First-principles data

Within GGA-PBEsol, polar orthorhombic (Pca21) ZrO2 with Y on 6.25% of the cation sites and compensating vacancies on 1.56% of the O sites ((001) film biaxially strained by -3%, one Zr30Y2O63 SQS, P reversal in 32 f.u., lowest path found, path unconstrained) (remark: not checked against measurements; the path passes a structure below both polar states) is found to have a transition-state energy for polarization switching, relative to the initial polar state of 24.9 meV per formula unit. polar orthorhombic (Pca21) Hf0.5Zr0.5O2 with Mg on 3.12% of the cation sites and compensating vacancies on 1.56% of the O sites ((111) film with εxx = εyy = +2% in the film plane, one Zr16Hf15MgO63 SQS supercell, homogeneous reversal via space group Pbcm, O atoms traversing the cation planes) was studied in r²SCAN (remark: not checked against measurements), where its transition-state energy for polarization switching, relative to the initial polar state equals 164.8 meV per formula unit, its ΔE between final and initial polarization states, E_final − E_initial, with dopants kept on their original sites equals -2.4 meV per formula unit and its Psp (half the switching charge along c) equals 71.6 μC/cm².